[DFT (r2SCAN)] VCrNi6 (Amm2): local magnetic moment on V = -0.31 μB, local magnetic moment on Cr = 2.52 μB
[r²SCAN+U] Cu2Mn3Cr(PO4)6 (P1): local magnetic moment on Cr = 2.36 μB
[DFT (r2SCAN)] YFe3Co2 (P6/mmm): local magnetic moment on Y = -0.31 μB, local magnetic moment on Fe = 2.84 μB, local magnetic moment on Co = 1.86 μB
[r²SCAN+U] Rb2Co3AcF12 (R-3): local magnetic moment on Co = 2.83 μB